## bare Cu(111) surface versus a methylated amorphous SiO2 surface used to model SiOCH, with 2.8 Si-CH3 and 1.4 OH per nm², initial uptake of bis(ethylcyclopentadienyl)ruthenium after the inhibitor 1-hexyne (100 Pa; a layer with a one-molecule gap in each cell wherever it stays), precursor supplied at 10 Pa
transition-state theory on rev-vdW-DF2//r2SCAN+rVV10 (no better than guessing on published processes) results
remark: this method missed its lab check on sticking probabilities; first steps on ideal surfaces, not a film's selectivity; one patch of a glass that a learned potential made; the limits are for a further step that takes 1 s or no time; the slab may have a lower form; this approach missed its lab check on selectivity; uptake on Cu(111) is rough; uptake on SiOCH may be too high
lower limit of the common logarithm of the Cu(111)-to-SiOCH uptake-rate ratio at 150 °C: 12.1
upper bound on log10 of the uptake-rate ratio, Cu(111) to SiOCH, at 150 °C: 17.2